When a Zn atom (bonded to 4 O at 1.90 to 2.17 Å) in amorphous InGaZnO4 (cooled at 3 K/ps) (defect-free, quenched sample 5) is calculated with HSE06 on r2SCAN geometries (remark: such values missed their lab check; a learned potential made the glass), the quadrupole coupling C_Q of ⁶⁷Zn is 27.6 MHz.